reaction Co(iPr-amd)2* → Co(CH3CH(CH2)NC(CH3)NCH(CH3)CH3)(iPr-amd)* + H* on Al/Co-terminated CoAl(110), iPr-amd: N,N'-diisopropylacetamidinate; harmonic transition-state theory on r2SCAN+rVV10//rev-vdW-DF2 (remark: the same calculation in rev-vdW-DF2 missed its lab check on barriers; the energy of spin polarization is rev-vdW-DF2's; the program warned about an electronic state; may be off by tenths of an eV, from the treatment of spin; may be bound too weakly, as this method favours another spin; may be too high, as its change with spin is borrowed; the slab's lower magnetic state isn't used); log10 of the forward rate constant in s⁻¹ (200 °C) 9.4; log10 of the forward rate constant in s⁻¹ (300 °C) 9.5; log10 of the forward rate constant in s⁻¹ (400 °C) 9.6
amorphous InGaZnO4 (cooled at 270 K/ps), O atom (bonded to 1 In and 2 Ga; 3.34 Å from the defect) at an O vacancy holding one H (charge +1; as H on metal; the missing O was bonded to 2 In and 2 Ga; nearest metals Ga at 1.8 Å, In at 2.1 Å, Ga at 2.3 Å, In at 2.5 Å and In at 3.6 Å); LAK on r2SCAN geometries (remark: such values missed their lab check; a learned potential made the glass); quadrupole coupling C_Q of ¹⁷O 5.40 MHz
2H-WS2 (P63/mmc) with N on 2.08% of the S sites (7.7×10²⁰ cm⁻³), bulk layered crystal, periodic array of neutral dopants, at the undoped r2SCAN+rVV10 lattice, no spin-orbit coupling; HSE06 on r2SCAN+rVV10 geometries (remark: not checked against measurements; its carriers are neither clearly free nor bound); shift of the conduction band edge on doping (aligned at the host's cores) 0.072 eV; spectral weight kept by the conduction band edge 95 %; share of the conduction band edge on N 0.3 %
MoF$_2$* → MoF* + F* on Mo(110) with 3.6 × 10¹⁴ F atoms/cm² present beforehand, simulation cell of 1.12 nm² in the surface plane; r2SCAN+rVV10//rev-vdW-DF2 (remark: this method puts whole depositions too far uphill); reaction energy (each species adsorbed separately) 0.26 eV
alpha-alumina (space group R$\bar{3}$c), substitutional lanthanum on the aluminum site ($\mathrm{La_{Al}}$), charge +1, spin 1/2, about C1 symmetry, nucleus: La with 10 O at 2.14 to 3.05 Å, part of the defect, 4.12 Å from the atom with the most spin; r2SCAN on HSE06 geometries (remark: the isotropic part lacks core polarization); isotropic ¹³⁹La hyperfine coupling a 39.4 MHz; axial ¹³⁹La hyperfine coupling b (A∥ = a + 2b) 64.5 MHz
bare CoSi2(111), ending in a Si-Co-Si trilayer, B atom (in B2H5; bonded to 4 H and B) of reacted B2H6 (split into B2H5 (on Co and Si) and H (on Co)), coverage 0.91 per nm²; r2SCAN ΔSCF on r2SCAN+rVV10 geometries (remark: not checked against measurements; other products may be lower); core-level B 1s binding-energy shift (relative to B bonded to 4 H and B in gaseous B2H6, after adding the adsorbate-free surface's work function) -2.07 eV; initial-state part of the B 1s shift (relative to B bonded to 4 H and B in gaseous B2H6, after adding the adsorbate-free surface's work function) 0.87 eV; final-state (screening) part of the B 1s shift (relative to B bonded to 4 H and B in gaseous B2H6, after adding the adsorbate-free surface's work function) -2.94 eV
cubic platinum (space group Fm$\bar{3}$m), close-packed B-type step (triangular microfacet) on the (111) surface, unreconstructed, monatomic step, from vicinal (775), terrace width 15.2 Å; LDA on rescaled PBEsol geometries (remark: such dipoles came out smaller than the few measured ones); step dipole moment per period (positive if it lowers the work function) 0.171 D
breakdown of surface-bound Al(CH$_3$)$_3$ to adsorbed Al(CH$_3$)$_2$ and CH$_3$ fragments on Al-terminated θ-CuAl$_2$(001) already covered by 1.6 × 10¹⁴ acac ligands/cm², 1.83 nm² cell, acac: acetylacetonate; r2SCAN+rVV10//rev-vdW-DF2 (remark: the same calculation in rev-vdW-DF2 missed its lab check on clean surfaces' barriers); energy of the transition state relative to the gas-phase reactant -0.84 eV
otherwise hydrogen-covered silicon (001)-(2×1) surface, reaction Si3H8(g) → Si2H5* + SiH3* (dissociative adsorption) at neighbouring atoms of two dimers in one row (bare Si and bare Si), 2.36 nm² slab cell; HSE06-D3(BJ)//r2SCAN+rVV10 (remark: r2SCAN+rVV10 missed its lab check on barriers); activation barrier (from the adsorbed state) 0.31 eV; transition-state energy (relative to the separated reactants) -0.47 eV; reverse barrier 2.65 eV; overall barrier (largest rise from any state to a later one) 0.31 eV
amorphous HfF4, top Hf atom (originally bonded to 6 F) carrying 1 CO, 1.39 nm² cell; r2SCAN+rVV10 (remark: one site of one small amorphous model); Bader charge of the Hf atom 2.87 e; total Bader charge of the ligands 0.07 e; outward displacement of the Hf atom -0.08 Å; length of the Hf atom's shortest bond to the surface 2.06 Å; number of the Hf atom's remaining bonds to the surface 4
wurtzite AlN with In on 25% of the cation sites, stress-free, one quasi-random Al36In12N48 cell; DFT (PBEsol); longitudinal sound speed along c at open circuit 8.73 km/s
zinc blende GaN co-doped with 8.33% Ca and 8.33% Ti on the cation sites, fully relaxed, single Ga$_{40}$Ca$_4$Ti$_4$N$_{48}$ SQS; r2SCAN+rVV10; effective coordination number of N 3.8; mean bond length of N 1.955 Å